{"compound": "free-standing (111) slab of polar orthorhombic (Pca21) HfO2 with 6 cation layers", "system": "bulk polarization along c, pristine surfaces", "method": "r2SCAN+rVV10", "remark": "not checked against measurements; includes the effect of the field from its faces' net charge", "half the slab's total excess 2D stress along the 7.11 Å lattice vector (tensile positive) [N/m]": 2.92, "half the slab's total excess 2D stress perpendicular to the 7.11 Å lattice vector (tensile positive) [N/m]": 3.00, "magnitude of the excess stress σxy per face (x along the 7.11 Å cell edge) [N/m]": 0.11}